Calculated properties

## amorphous In-Zn oxide (In:Zn = 1:3), O atom (bonded to 3 In and 2 Zn; 3.21 Å from the defect) at an O vacancy holding one H (charge +1; as H on metal; the missing O was bonded to 1 In and 3 Zn; nearest metals Zn at 1.7 Å, Zn at 2.2 Å, In at 2.2 Å, Zn at 2.5 Å and Zn at 3.2 Å)
HSE06 on r²SCAN geometries results
remark: such values missed their lab check; a learned potential made the glass
¹⁷O quadrupole coupling C_Q (eQV_zz/h): -2.34 MHz

## bond cleavage in HCOOH* to yield CHOH* and O* on Ir(211) with an acetylacetonate adlayer of 1.6 ligands nm⁻², 1.82 nm² cell, acac: acetylacetonate
rev-vdW-DF2 results
remark: not checked against measurements; the layer rearranges into a lower form than its reference; the layer has a lower arrangement that the search missed; the search may have missed a lower arrangement of the layer
ΔrE for separately adsorbed species: -0.67 eV